With HSE06 hybrid DFT, we obtain for a zinc monovacancy adjacent to lithium replacing zinc in zinc oxide (charge -2, spin 1/2, about C1 symmetry, nucleus: Zn with 4 O at 1.95 to 1.97 Å, 1.97 Å from the atom with the most spin) (remark: the isotropic part lacks core polarization) an isotropic hyperfine coupling constant of ⁶⁷Zn of -20.8 MHz and a ⁶⁷Zn anisotropic hyperfine constant b (A∥ = a + 2b) of -1.72 MHz.

Calculations on iron replacing gallium in IGZO (P2/m) (Ga and Zn ordered in rows, charge +1, spin 2, about Cs symmetry, nucleus: Zn with 4 O at 1.97 to 2.00 Å, 3.33 Å from the atom with the most spin, mean of 2 alike) with PBEsol on HSE06 geometries (remark: the isotropic part lacks core polarization) yield an isotropic hyperfine coupling constant of ⁶⁷Zn of 2.40 MHz and a ⁶⁷Zn anisotropic hyperfine constant b (A∥ = a + 2b) of 0.45 MHz.